the gas-phase reaction MoO2Br2 + Si(OH)(CH3)(OSiH3)2 → MoO2(OSi(CH3)(OSiH3)2)Br + HBr, second reactant: a molecular model of a silanol beside a methyl; surface modeled: a low-k organosilicate
functional: r2SCAN-D4//ωB97X-D3(BJ)
remark: not checked against measurements
activation enthalpy ΔH‡ at 298 K for the singlet pathway from isolated reactants: 16.7 kJ mol⁻¹

low-density amorphous structure of InGaZnO4 at 5.53 grams per cubic centimetre, Ga atom (neighbours O at 1.84, 1.85, 1.85 and 1.86 Å; nearest metal Zn at 3.11 Å; 4.58 Å from the defect) at an O vacancy (charge +1; the missing O was bonded to 2 In, 1 Ga and 1 Zn; nearest metals Ga at 1.7 Å, Zn at 2.0 Å, In at 2.5 Å, In at 2.9 Å and Ga at 3.2 Å)
functional: r2SCAN
remark: a learned potential made the glass; this form is never the stable one in HSE06
integrated s spin density within the atom's PAW sphere: 0.006 electrons
p contribution to the atom's net spin in its projector augmented-wave (PAW) sphere: 0.007 electrons
d-orbital spin population in the atom's PAW sphere: 0.001 electrons

Al(N(CH3)2)3(ads) on RuAl(100) (Al termination)
functional: detailed balance with unit sticking on r2SCAN+rVV10//rev-vdW-DF2
remark: the same calculation in rev-vdW-DF2 missed its lab check on binding energies
log10 k_des(200 °C) in s⁻¹: -12.6
log10 k_des(300 °C) in s⁻¹: -6.9
log10 k_des(400 °C) in s⁻¹: -3.0

CuAu-ordered Ga0.5Al0.5As (P-4m2), Ru dopant on an Al site (RuAl), chemically ordered alloy
functional: HSE06
photoluminescence linewidth at 300 K for recombination of a conduction-band electron with the defect in charge state +1: 0.25 eV

aqueous-phase hydrolysis of the Sn-O linkage by water in the Sn(OH)3-OSn(OH)3 cluster representing SnO2, no further explicit waters, etchant at 1 mol/L, hydrolysis
functional: r2SCAN-D4/SMD//B3LYP-D4
remark: this method missed its lab check; includes the metal's uptake of water; the metal may hold too few waters; forms with a further bridge, which can be much lower, were left out
free energy of the pre-reaction complex with respect to the isolated reactants at 25 °C: -18.6 kJ mol⁻¹
Gibbs free energy of activation for Sn–O bond cleavage at 25 °C relative to the separated reactants: 18.6 kJ mol⁻¹
G(product complex) − G(separated reactants) at 25 °C: 13.9 kJ mol⁻¹

gaseous Rh(hfac)(CO)⁻, doublet, anion of: carbonyl(hexafluoroacetylacetonato)rhodium
functional: ωB97X-D3(BJ)
Rh Hirshfeld charge: 0.00 e
Hirshfeld charge on the hexafluoroacetylacetonato ligand: -0.67 e
q_Hirshfeld(CO): -0.33 e
integrated spin density on the Rh atom (Hirshfeld partitioning): 0.92
Hirshfeld spin population on the hexafluoroacetylacetonato ligand: 0.06
unpaired spin population on the carbon monoxide ligand from Hirshfeld analysis: 0.03

clean (110)-oriented molybdenum surface, one impact of a neutral 25 eV Ar atom, θ_i = 0° from the normal, aim point 0.1 Å off the center of the widest top-layer gap, impact parameter b = 1.56 Å (top Mo) and 1.72 Å (top Mo), T_slab = 0 K, depth = 0 at the topmost host atom, positive downward
functional: r2SCAN molecular dynamics
remark: one trajectory, not a mean
kinetic energy (KE) of the substrate atoms at a simulation time of 1.2 fs: 0.00 eV
kinetic energy (KE) of the substrate atoms at a simulation time of 7.1 fs: 0.00 eV
kinetic energy (KE) of the substrate atoms at a simulation time of 13 fs: 0.00 eV
kinetic energy (KE) of the substrate atoms at a simulation time of 19 fs: 0.01 eV
kinetic energy (KE) of the substrate atoms at a simulation time of 25.3 fs: 0.08 eV
kinetic energy (KE) of the substrate atoms at a simulation time of 32.8 fs: 1.42 eV

boron nitride (F-43m), slip by 1/6[11-2] on the (111) plane, slip between the closely spaced atomic planes (glide set)
functional: HSE06 on r2SCAN geometries
remark: not checked against measurements
γ_usf with in-plane atomic positions held fixed and relaxation along the plane normal: 3695 mJ/m²
γ-surface energy at the full slip vector, atoms relaxed only perpendicular to the slip plane: 209 mJ/m²